Calculated properties

We ran PBEsol on a N dopant on a Sb site in AlSb (aluminum antimonide) (F-43m, #216) (charge -1, 1 unpaired electron) (remark: its small supercell probably lowers the symmetry) and found that its radial distance R of the 4 nearest Al atoms from N is 2.02 Å and its force constant k of the N–Al stretch (4 nearest Al atoms) is 3.8 eV/Å².